Crystal; Symmetry; System; Method; Remark; Result
Sr2Pd2Zn3 intermetallic; C2/m; neutral zinc vacancy (V_Zn) (4-fold site), 28-atom cell; r²SCAN; -; density of states within about 0.4 eV of the Fermi energy 0.422 states/eV per atom
BaMg6Ga4 intermetallic; P-6m2; neutral gallium vacancy (V_Ga) (8-fold site), 33-atom cell, from the pure elements; PET-MAD-S 1.6 (machine-learned potential); -; formation energy E_f 1.32 eV
calcium aluminum silicide (Ca2Al3Si4); P21; lanthanum replacing calcium (La_Ca) (site 1 of 2), 1 in 8; SCAN+rVV10; doubtful: it includes the strain energy of another functional's geometry; ΔE_sub -0.62 eV
SrAs2S6; P-31m; -; PBEsol; -; mean atomic volume 23.1 A^3/atom
neptunium antimonide (NpSb2); Cmce; (110)-oriented surface, 8.6 Å film; PBEsol; -; calculated energy band gap 0.00 eV
Ru3PtNi3Ge4; P3m1; neutral Ge vacancy (8-fold site), 33-atom cell, from the pure elements; MACE-MPA-0 (machine-learned potential); -; formation energy E_f 3.08 eV
MnAuAg intermetallic; I4mm; (100)-oriented surface, 5.0 Å film; HSEsol; -; "density of states within about 0.2 eV of the Fermi energy 0.316 states/eV per atom; degree of spin polarisation around E_F -23.18 %; largest local spin magnetic moment μ_spin 4.586 Bohr magnetons"
Sc2HfPt9 intermetallic; P4/mmm; neutral platinum vacancy (V_Pt) (site 4 of 4), 24-atom cell; SCAN; -; density of states within about 0.4 eV of the Fermi energy 0.458 states/eV per atom